Computed values

1. a-GaZnO (Ga:Zn = 5:1), O atom (bonded to 3 Ga; 3.83 Å from the defect) at interstitial H (charge -1; as H on metal; nearest metals Ga at 1.5 Å, Zn at 2.2 Å, Ga at 2.7 Å, Ga at 3.0 Å and Ga at 3.3 Å): HSE06 on r2SCAN geometries (remark: such values missed their lab check; a learned potential made the glass; usually not the lowest form at this charge; includes a lasting rearrangement of the glass) ¹⁷O QCC (C_Q) 5.68 MHz
2. amorphous In-Ga-Zn-O (In:Ga:Zn = 1:3:6), O atom (bonded to 1 Ga and 2 Zn; 3.24 Å from the defect) at an O vacancy (charge +2; the missing O was bonded to 4 Zn; nearest metals Zn at 2.4 Å, Zn at 2.8 Å, Zn at 3.0 Å, Zn at 3.1 Å and Ga at 3.6 Å): HSE06 on r2SCAN geometries (remark: such values missed their lab check; a learned potential made the glass; includes a lasting rearrangement of the glass) ¹⁷O QCC (C_Q) 2.76 MHz
3. a-InGaO (In:Ga = 1:2), O atom (bonded to 1 In and 2 Ga; 3.37 Å from the defect) at interstitial H (charge -1; as a hydroxyl; nearest metals Ga at 2.5 Å, In at 2.6 Å, Ga at 2.8 Å, In at 2.9 Å and Ga at 2.9 Å): r2SCAN (remark: such values missed their lab check; a learned potential made the glass; metals trap two of the electrons, and in HSE06 such forms are almost never as stable as charge +1; includes a lasting rearrangement of the glass) ¹⁷O QCC (C_Q) 5.73 MHz, quadrupolar asymmetry parameter η_Q 0.43
4. amorphous In-Ga-Zn-O (In:Ga:Zn = 5:1:6), O atom (bonded to 2 In and 2 Zn; 3.42 Å from the defect) at an O vacancy with one H 2.5 Å away (charge -1; as H on metal; the missing O was bonded to 2 In and 2 Zn; the metals nearest to the vacant site are In at 1.6 Å, In at 1.9 Å, In at 2.5 Å, Zn at 2.5 Å and Zn at 2.8 Å): HSE06 on r2SCAN geometries (remark: such values missed their lab check; a learned potential made the glass; it may ionize in a larger cell; metals trap two of the electrons, and in HSE06 such forms are almost never as stable as charge +1; includes a lasting rearrangement of the glass) ¹⁷O QCC (C_Q) 3.96 MHz
5. In2O3 in the amorphous state, O atom (neighbours In at 2.07 Å (which has 4 O), In at 2.14 Å (5 O), In at 2.19 Å (6 O), In at 2.25 Å (5 O); 2.76 Å from the defect) at interstitial H (charge -1; as H on metal; nearest metals In at 1.9 Å, In at 2.8 Å, In at 2.8 Å, In at 3.1 Å and In at 3.5 Å): r2SCAN (remark: such values missed their lab check; a learned potential made the glass; usually not the lowest form at this charge) ¹⁷O QCC (C_Q) -2.67 MHz, quadrupolar asymmetry parameter η_Q 0.74
6. amorphous In-Ga-Zn-O (In:Ga:Zn = 2:3:1), O atom (bonded to 2 Ga and 1 Zn; 3.80 Å from the defect) at an O vacancy (charge 0; the missing O was bonded to 2 Ga and 1 Zn; nearest metals Ga at 0.9 Å, Ga at 2.0 Å, Zn at 2.2 Å, Zn at 2.9 Å and Ga at 3.2 Å): HSE06 on r2SCAN geometries (remark: such values missed their lab check; a learned potential made the glass; includes a lasting rearrangement of the glass) ¹⁷O QCC (C_Q) 4.43 MHz
7. a-GaZnO (Ga:Zn = 1:1), O atom (bonded to 1 Ga and 3 Zn; 3.79 Å from the defect) at an O vacancy (charge 0; the missing O was bonded to 2 Ga and 1 Zn; nearest metals Ga at 1.4 Å, Zn at 1.8 Å, Ga at 2.0 Å, Zn at 3.1 Å and Zn at 3.2 Å): HSE06 on r2SCAN geometries (remark: such values missed their lab check; a learned potential made the glass) ¹⁷O QCC (C_Q) 1.98 MHz
8. amorphous In-Ga oxide (In:Ga = 1:5), O atom (bonded to 3 Ga; 3.59 Å from the defect) at an O vacancy holding one H (charge -1; as H on metal; the missing O was bonded to 1 In and 2 Ga; nearest metals In at 1.9 Å, Ga at 2.0 Å, Ga at 2.8 Å, Ga at 3.5 Å and Ga at 3.6 Å): r2SCAN (remark: such values missed their lab check; a learned potential made the glass; it may ionize in a larger cell; metals trap two of the electrons, and in HSE06 such forms are almost never as stable as charge +1) ¹⁷O QCC (C_Q) 5.22 MHz, quadrupolar asymmetry parameter η_Q 0.17
9. amorphous In-Ga-Zn-O (In:Ga:Zn = 10:1:1), O atom (bonded to 3 In and 1 Zn; to 3 In without the defect; 3.62 Å from the defect) at interstitial H (charge -1; as a hydroxyl; nearest metals Ga at 2.7 Å, Zn at 2.7 Å, In at 2.8 Å, In at 3.0 Å and In at 3.2 Å): LAK on r2SCAN geometries (remark: such values missed their lab check; a learned potential made the glass; it may ionize in a larger cell; metals trap two of the electrons, and in HSE06 such forms are almost never as stable as charge +1; includes a lasting rearrangement of the glass) ¹⁷O QCC (C_Q) 1.40 MHz
10. a-InGaO (In:Ga = 3:1), O atom (bonded to 2 In and 1 Ga at 1.93 to 2.07 Å), quenched structure 5, no defects: r2SCAN (remark: such values missed their lab check; a learned potential made the glass) ¹⁷O QCC (C_Q) 3.64 MHz, quadrupolar asymmetry parameter η_Q 0.17
11. a-GaZnO (Ga:Zn = 2:1), O atom (bonded to 1 Ga and 2 Zn at 1.82 to 1.91 Å) (the higher in coupling of 2 such), quenched structure 4, no defects: r2SCAN (remark: such values missed their lab check; a learned potential made the glass) ¹⁷O QCC (C_Q) 5.85 MHz, quadrupolar asymmetry parameter η_Q 0.46
12. amorphous In-Ga-Zn oxide (In:Ga:Zn = 3:1:1), O atom (bonded to 2 In and 1 Ga; 3.56 Å from the defect) at an O vacancy (charge +2; the missing O was bonded to 3 In and 1 Zn; nearest metals In at 2.5 Å, In at 2.6 Å, Zn at 2.7 Å, In at 2.9 Å and In at 3.4 Å): LAK on r2SCAN geometries (remark: such values missed their lab check; a learned potential made the glass) ¹⁷O QCC (C_Q) 5.85 MHz